{"compound": "HfN", "space_group": "Fm-3m, #225", "system": "pure shear stress on the (111) plane in the [11-2] direction", "method": "DFT (PBEsol)", "remark": "past the first instability in r2SCAN", "true shear stress (at 49% shear strain) [GPa]": 43.5}
{"compound": "AlTi", "space_group": "P4/mmm, #123", "system": "L10 phase, relaxed shear along [110] on the (001) plane", "method": "r2SCAN meta-GGA", "remark": "run without spin, though a magnetic state lies lower at the highest stress", "true shear stress (at 1.4% shear strain) [GPa]": 1.74, "true shear stress (at 3.5% shear strain) [GPa]": 4.31, "true shear stress (at 7% shear strain) [GPa]": 8.34, "true shear stress (at 10.5% shear strain) [GPa]": 11.9, "true shear stress (at 14% shear strain) [GPa]": 14.7, "true shear stress (at 17.5% shear strain) [GPa]": 16.6}
{"compound": "CoFe", "space_group": "Pm-3m", "system": "in shear on (110) along [001], other stresses relaxed", "method": "DFT (PBEsol)", "true shear stress (at 1.4% shear strain) [GPa]": 2.04, "true shear stress (at 3.5% shear strain) [GPa]": 5.06, "true shear stress (at 7% shear strain) [GPa]": 9.79, "true shear stress (at 10.5% shear strain) [GPa]": 13.8, "true shear stress (at 14% shear strain) [GPa]": 16.9, "true shear stress (at 17.5% shear strain) [GPa]": 19.0}
{"compound": "Ru", "space_group": "Fm-3m, #225", "system": "pure shear stress on the (001) plane in the [110] direction", "method": "RPBE", "true shear stress (at 1.4% shear strain) [GPa]": 3.21, "true shear stress (at 3.5% shear strain) [GPa]": 8.03}
{"compound": "AlP", "space_group": "F-43m", "system": "in shear on (111) along [11-2], other stresses relaxed", "method": "r2SCAN meta-GGA", "true shear stress (at 1.4% shear strain) [GPa]": 0.57, "true shear stress (at 3.5% shear strain) [GPa]": 1.38, "true shear stress (at 7% shear strain) [GPa]": 2.60, "true shear stress (at 10.5% shear strain) [GPa]": 3.64, "true shear stress (at 14% shear strain) [GPa]": 4.53, "true shear stress (at 17.5% shear strain) [GPa]": 5.27}
{"compound": "SZn", "space_group": "P63mc, #186", "system": "wurtzite phase, under pure shear stress on the (0001) plane in the [1-100] direction", "method": "r2SCAN meta-GGA", "true shear stress (at 21% shear strain) [GPa]": 5.12, "true shear stress (at 24.5% shear strain) [GPa]": 5.55, "true shear stress (at 28% shear strain) [GPa]": 5.82, "true shear stress (at 30.2% shear strain) [GPa]": 5.91, "true shear stress (at 31.5% shear strain) [GPa]": 5.86, "true shear stress (at 33.2% shear strain) [GPa]": 5.75}
{"compound": "Si2Zr", "space_group": "Cmcm, #63", "system": "C49 (axes c < a < b), (010)-plane shear along [001], relaxed shear with all other stresses zero", "method": "r2SCAN meta-GGA", "true shear stress (at 17.5% shear strain) [GPa]": 15.2, "true shear stress (at 19.2% shear strain) [GPa]": 14.7, "true shear stress (at 21% shear strain) [GPa]": 13.4}
{"compound": "TeZn", "space_group": "F-43m, #216", "system": "pure shear stress on the (111) plane in the [-1-12] direction", "method": "RPBE", "true shear stress (at 21% shear strain) [GPa]": 4.09, "true shear stress (at 24.5% shear strain) [GPa]": 4.63, "true shear stress (at 28% shear strain) [GPa]": 4.98, "true shear stress (at 29.8% shear strain) [GPa]": 4.97, "true shear stress (at 30.6% shear strain) [GPa]": 4.93, "true shear stress (at 31.5% shear strain) [GPa]": 4.73}
{"compound": "NZr", "space_group": "Fm-3m, #225", "system": "pure shear stress on the (110) plane in the [001] direction", "method": "r2SCAN meta-GGA", "true shear stress (at 21% shear strain) [GPa]": 29.7, "true shear stress (at 24.5% shear strain) [GPa]": 35.1, "true shear stress (at 28% shear strain) [GPa]": 40.0, "true shear stress (at 31.5% shear strain) [GPa]": 44.5}
{"compound": "F2Mg", "space_group": "P42/mnm, #136", "system": "rutile-type lattice, shear plane (001), shear direction [010], with relaxation of all other stresses", "method": "DFT (PBEsol)", "true shear stress (at 34.4% shear strain) [GPa]": 15.2, "true shear stress (at 35% shear strain) [GPa]": 14.3}
{"compound": "WC", "space_group": "P-6m2", "system": "WC-type structure, under a constant hydrostatic pressure of 8 GPa, in shear on (0001) along [1-100], other stresses relaxed, stress and strain counted from the hydrostatic state", "method": "DFT (PBEsol)", "true shear stress (at 17.5% shear strain) [GPa]": 39.0, "true shear stress (at 21% shear strain) [GPa]": 35.4}
{"compound": "AsIn", "space_group": "F-43m, #216", "system": "pure shear stress on the (110) plane in the [001] direction", "method": "RPBE", "true shear stress (at 1.4% shear strain) [GPa]": 0.47, "true shear stress (at 3.5% shear strain) [GPa]": 1.12, "true shear stress (at 7% shear strain) [GPa]": 2.24, "true shear stress (at 10.5% shear strain) [GPa]": 3.33, "true shear stress (at 14% shear strain) [GPa]": 4.37, "true shear stress (at 17.5% shear strain) [GPa]": 5.31}
{"compound": "Al2MgO4", "space_group": "Fd-3m, #227", "system": "spinel structure, shear on (111) along [11-2], other stresses relaxed", "method": "RPBE", "true shear stress (at 21% shear strain) [GPa]": 8.97, "true shear stress (at 24.5% shear strain) [GPa]": 9.72, "true shear stress (at 28% shear strain) [GPa]": 10.6, "true shear stress (at 31.5% shear strain) [GPa]": 11.9}
{"compound": "Ge", "space_group": "Fd-3m", "system": "ordered alloy with C on 1 of 16 Ge sites, neutral Ge15C cell of symmetry F-43m, in shear on (111) along [11-2], other stresses relaxed", "method": "r2SCAN meta-GGA", "true shear stress (at 21% shear strain) [GPa]": 5.82, "true shear stress (at 24.5% shear strain) [GPa]": 5.99, "true shear stress (at 28% shear strain) [GPa]": 6.05, "true shear stress (at 31.5% shear strain) [GPa]": 5.93, "true shear stress (at 35% shear strain) [GPa]": 5.69}